{"formula": "formation of COOH* and H* from HCOOH* on the Mo(110) slab with Cp preadsorbed at a surface density of 2.3 nm⁻²", "case": "1.75 nm² cell", "xc": "harmonic transition-state theory on r2SCAN+rVV10//rev-vdW-DF2", "remark": "the same calculation in rev-vdW-DF2 missed its lab check on clean surfaces' barriers; any barrier to entering the layer is left out", "log10 of the reaction probability per collision from the gas (300 °C, if the layer doesn't block it)": 0.0}